First-principles data

With PET-OMat-S (machine-learned potential), we obtain for Nb2CoRu3 (Cmmm) a B_0 of 235 GPa.
With PET-OMat-S (machine-learned potential), we obtain for RuPt4NiSi4 (Amm2) (lattice fixed to that of RuPt4NiGe4) a B_0 of 123 GPa.
With DFT (PBEsol), we obtain for La4Ni6Pt2SiGe7 (I-42m) a B_0 of 131 GPa.
With DFT (PBEsol), we obtain for Sr2CrO3H (Immm) (remark: not the ground state) a B_0 of 121 GPa.